Computed values

formula	space group	functional	result
Ta2CN	P4/mmm	DFT (r2SCAN)	root-mean-square Fermi speed ⟨v_F²⟩^(1/2) 10.08 10⁵ m/s
Hf$_{4}$SbN$_{3}$	P6$_{3}$/mmc	DFT (r2SCAN)	root-mean-square Fermi speed ⟨v_F²⟩^(1/2) 5.21 10⁵ m/s; plasma frequency along the a axis 4.39 eV; unscreened plasma frequency along b 4.39 eV; c-axis plasma frequency 3.31 eV
Nb$_{2}$BS MAX phase	-	DFT (r2SCAN)	root-mean-square Fermi speed ⟨v_F²⟩^(1/2) 6.56 10⁵ m/s; plasma frequency along the a axis 5.27 eV; unscreened plasma frequency along b 5.27 eV; c-axis plasma frequency 4.43 eV
Rh3In2S2	R-3m	DFT (r2SCAN)	root-mean-square Fermi speed ⟨v_F²⟩^(1/2) 3.72 10⁵ m/s; plasma frequency along the a axis 3.07 eV; unscreened plasma frequency along b 3.07 eV; c-axis plasma frequency 3.04 eV
MoPt	Pmma	DFT (r2SCAN)	root-mean-square Fermi speed ⟨v_F²⟩^(1/2) 4.77 10⁵ m/s; plasma frequency along the a axis 5.31 eV; unscreened plasma frequency along b 6.31 eV; c-axis plasma frequency 3.56 eV
Sb$_{3}$Te$_{2}$	R$\bar{3}$m	DFT (r2SCAN)	root-mean-square Fermi speed ⟨v_F²⟩^(1/2) 7.16 10⁵ m/s; plasma frequency along the a axis 4.81 eV; unscreened plasma frequency along b 4.81 eV; c-axis plasma frequency 4.20 eV
LiAg2Al	Fm-3m	DFT (r2SCAN)	root-mean-square Fermi speed ⟨v_F²⟩^(1/2) 12.97 10⁵ m/s; plasma frequency along the a axis 8.57 eV; unscreened plasma frequency along b 8.57 eV; c-axis plasma frequency 8.57 eV
HfAg$_{3}$	Pmmn	DFT (r2SCAN)	root-mean-square Fermi speed ⟨v_F²⟩^(1/2) 4.83 10⁵ m/s; plasma frequency along the a axis 3.68 eV; unscreened plasma frequency along b 5.05 eV; c-axis plasma frequency 3.45 eV
SnTa$_{3}$S$_{6}$	P6$_{3}$/mcm	DFT (r2SCAN)	root-mean-square Fermi speed ⟨v_F²⟩^(1/2) 4.23 10⁵ m/s; plasma frequency along the a axis 2.86 eV; unscreened plasma frequency along b 2.86 eV; c-axis plasma frequency 0.57 eV
SrNiAs$_{2}$	Cmcm	DFT (r2SCAN)	root-mean-square Fermi speed ⟨v_F²⟩^(1/2) 5.77 10⁵ m/s; plasma frequency along the a axis 4.01 eV; unscreened plasma frequency along b 2.27 eV; c-axis plasma frequency 4.73 eV
Rh$_{2}$In$_{3}$	P$\bar{3}$m1	DFT (r2SCAN)	root-mean-square Fermi speed ⟨v_F²⟩^(1/2) 5.97 10⁵ m/s; plasma frequency along the a axis 5.82 eV; unscreened plasma frequency along b 5.82 eV; c-axis plasma frequency 5.12 eV
Zr2Si	I4/mcm	DFT (r2SCAN)	root-mean-square Fermi speed ⟨v_F²⟩^(1/2) 4.59 10⁵ m/s
Y4Ga3Ge	Pmm2	DFT (r2SCAN)	root-mean-square Fermi speed ⟨v_F²⟩^(1/2) 3.78 10⁵ m/s; plasma frequency along the a axis 3.78 eV; unscreened plasma frequency along b 2.53 eV; c-axis plasma frequency 1.84 eV
Nb$_{3}$Se$_{2}$	I4/mmm	DFT (r2SCAN)	root-mean-square Fermi speed ⟨v_F²⟩^(1/2) 6.09 10⁵ m/s; plasma frequency along the a axis 4.94 eV; unscreened plasma frequency along b 4.94 eV; c-axis plasma frequency 1.63 eV; average plasma frequency parallel to the layers calculated with r2SCAN 4.94 eV
SrCu4As2	R-3m	DFT (r2SCAN)	root-mean-square Fermi speed ⟨v_F²⟩^(1/2) 5.11 10⁵ m/s; plasma frequency along the a axis 2.88 eV; unscreened plasma frequency along b 2.88 eV; c-axis plasma frequency 2.58 eV
ScGa	Pm$\bar{3}$m	DFT (r2SCAN)	root-mean-square Fermi speed ⟨v_F²⟩^(1/2) 5.10 10⁵ m/s; plasma frequency along the a axis 3.82 eV; unscreened plasma frequency along b 3.82 eV; c-axis plasma frequency 3.82 eV
Pd$_{4}$Au	I4/m	DFT (r2SCAN)	root-mean-square Fermi speed ⟨v_F²⟩^(1/2) 3.63 10⁵ m/s; plasma frequency along the a axis 5.17 eV; unscreened plasma frequency along b 5.17 eV; c-axis plasma frequency 5.07 eV
LiY$_{4}$Mg$_{3}$	R$\bar{3}$m	DFT (r2SCAN)	root-mean-square Fermi speed ⟨v_F²⟩^(1/2) 2.86 10⁵ m/s; plasma frequency along the a axis 3.02 eV; unscreened plasma frequency along b 3.02 eV; c-axis plasma frequency 3.09 eV
Ca$_{2}$ZnSi$_{3}$	Fmmm	DFT (r2SCAN)	root-mean-square Fermi speed ⟨v_F²⟩^(1/2) 5.68 10⁵ m/s; plasma frequency along the a axis 4.31 eV; unscreened plasma frequency along b 2.36 eV; c-axis plasma frequency 3.91 eV
Ba5AlI4	I4/m	DFT (r2SCAN)	root-mean-square Fermi speed ⟨v_F²⟩^(1/2) 4.02 10⁵ m/s; plasma frequency along the a axis 1.64 eV; unscreened plasma frequency along b 1.64 eV; c-axis plasma frequency 2.05 eV
Ti$_{3}$Bi$_{2}$	P4/nmm	DFT (r2SCAN)	root-mean-square Fermi speed ⟨v_F²⟩^(1/2) 3.35 10⁵ m/s; plasma frequency along the a axis 2.63 eV; unscreened plasma frequency along b 2.63 eV; c-axis plasma frequency 0.52 eV
Sr4TlSn3	Pmm2	DFT (r2SCAN)	root-mean-square Fermi speed ⟨v_F²⟩^(1/2) 4.96 10⁵ m/s; plasma frequency along the a axis 1.97 eV; unscreened plasma frequency along b 3.13 eV; c-axis plasma frequency 0.68 eV
Ba$_{2}$Ag$_{3}$In$_{2}$	Cmcm	DFT (r2SCAN)	root-mean-square Fermi speed ⟨v_F²⟩^(1/2) 4.78 10⁵ m/s; plasma frequency along the a axis 3.16 eV; unscreened plasma frequency along b 2.85 eV; c-axis plasma frequency 3.53 eV
Au$_{2}$Cd$_{3}$	I4/mmm	DFT (r2SCAN)	root-mean-square Fermi speed ⟨v_F²⟩^(1/2) 13.52 10⁵ m/s; plasma frequency along the a axis 8.51 eV; unscreened plasma frequency along b 8.51 eV; c-axis plasma frequency 7.53 eV